Computed values

GGA-PBEsol gives Al3B3P4As2 in P3m1, #156 a bulk modulus B0 of 103 GPa.
r2SCAN+SOC predicts that Ge2Sc in Fmmm, #69 has a volume of 18.6 A^3/atom.
HSE06+D3(BJ) gives Sc2SiGeTe6 in R3 a heat of formation of -0.81 eV per atom.
r2SCAN meta-GGA gives Sn5Ge2Pb3 in Imm2, #44 a heat of formation of 0.12 eV per atom.